Calculated properties

compound & space group & method & formation energy [eV per atom] \\
\hline
MnAgZn$_{2}$ & Fm$\bar{3}$m, No. 225 & r²SCAN & -0.03 \\
BaLa7Mg5Nb3O24 & Cm & r²SCAN & -3.37 \\